Simulation summary

formula & case & method & remark & s-projected atomic spin population (PAW sphere) [electrons] & n$_p$↑ − n$_p$↓ within the atomic PAW sphere [electrons] \\
\hline
non-crystalline InGaZnO$_4$ & O atom (neighbours Ga at 1.81 Å (which has 3 O), Zn at 2.01 Å (4 O), In at 2.11 Å (5 O); 4.11 Å from the defect) at an O vacancy holding one H (charge 0; as H on metal; the missing O was bonded to 1 Ga and 2 Zn; nearest metals Zn at 1.9 Å, Ga at 1.9 Å, Zn at 2.2 Å, Ga at 2.8 Å and Zn at 2.9 Å) & DFT-r2SCAN & a learned potential made the glass; the structure isn't a minimum in HSE06; this form is never the stable one in HSE06 & 0.005 & 0.070 \\